Calculated properties

Formula, Symmetry, Method, Calculated lowest direct band-gap energy E_dir [eV]
Al₄AsP₃, Amm2, GW (G0W0 from PBEsol), 2.097